First-principles data

rhombohedral LaScSe2 (space group #166) by MS-B86bl -> E_form -1.77 eV atom⁻¹
Cd6S5Te (space group Cm) by r2SCAN -> E_form -0.76 eV atom⁻¹
cubic Sr3CaAu (space group #221) by r2SCAN -> E_form -0.33 eV atom⁻¹
orthorhombic PdPt3S4 (space group #69) by r2SCAN -> E_form -0.53 eV atom⁻¹
trigonal Si2GeSSe5 (space group #156) by rVV10 -> E_form -0.21 eV atom⁻¹
WHfMoO6 (space group P312) by r2SCAN -> E_form -2.48 eV atom⁻¹
ZrCu2SiGe (space group Cmcm) by HSE06 -> E_form -0.42 eV atom⁻¹
GaAl2N2P (space group P3m1) by PBEsol -> E_form -0.61 eV atom⁻¹